DFT results

Within r2SCAN, Cd4HgO5 (Cm) is found to have a formation energy per atom of -1.08 eV atom⁻¹.
Cl4CsGa (Pmn21) was studied in optB86b-vdW, where its computed Eg equals 4.36 eV.
ClI5PdTl2 (Pc) was studied in r2SCAN+rVV10, where its ρ_calc equals 6.46 g/cc, its energy relative to the most stable decomposition products equals 12 meV/atom and its cohesive energy of the solid equals 2.49 eV atom⁻¹.
Na6O7Si2 (P1) was studied in r2SCAN, where its ρ_calc equals 2.68 g/cc, its energy relative to the most stable decomposition products equals 33 meV/atom and its cohesive energy of the solid equals 4.73 eV atom⁻¹.
Co4LaZn (P-6m2) was studied in r2SCAN, where its computed Eg equals 0.00 eV.
NdMnNiGe2 (I-4m2) was studied in r2SCAN, where its cell volume per atom equals 17.7 Å³ per atom.
Within r2SCAN+U, FeLi3O5Pd (P21/m) is found to have a formation energy per atom of -1.64 eV atom⁻¹.
Within PBE, F6RbW (R-3m) is found to have a total magnetic moment per atom of 0.12 μB per atom.
Within PBE, VNi8 (I4/mmm) is found to have a ρ_calc of 8.73 g/cc, an energy relative to the most stable decomposition products of -12 meV/atom, a cohesive energy of the solid of 4.95 eV atom⁻¹ and a DOS at EF of 1.32 per eV per atom.
Sr2IrSi5 (Amm2) was studied in PBE, where its cell volume per atom equals 20.1 Å³ per atom.
Au2La (P6/mmm) was studied in PBE, where its formation energy per atom equals -0.82 eV atom⁻¹.
Within r2SCAN0, Cs2KGaF6 (Fm-3m) is found to have a cell volume per atom of 17.8 Å³ per atom.